DFT results

crystal  case  method  remark  thermochemical threshold energy at 0 K [eV]
gas-phase dissociative electron attachment e⁻ + Me2NNH2 → NMe2⁻ + NH2  parent molecule: 1,1-dimethylhydrazine  B2GP-PLYP-D3(BJ)//ωB97X-D3(BJ)  not checked against measurements  2.03
gas-phase DEA reaction C2F5 + e⁻ → C2F4⁻ + F  parent molecule: pentafluoroethyl radical  ωB97M-V//ωB97X-D3(BJ)  not checked against measurements  3.14
the gas-phase ion-pair formation e⁻ + CoI(CO)3 → Co(CO)3⁺ + I⁻ + e⁻  -  r2SCAN-D4//ωB97X-D3(BJ)  not checked against measurements; a ground state's spin is unsure  7.09
reaction BH2(OH)(g) + e⁻ → BH(OH)⁺(g) + H(g) + 2e⁻  -  PBE0-D3(BJ)//ωB97X-D3(BJ)  not checked against measurements  11.33